Computed values

monoclinic Ni<sub>3</sub>Cu<sub>3</sub>Sn<sub>2</sub> [Pm], -2% [001] uniaxial strain
functional: GGA-PBE
longest center-to-vertex distance in the Sn coordination polyhedron: 2.776 Å
⟨ε<sub>⊥</sub>⟩: 0.653 %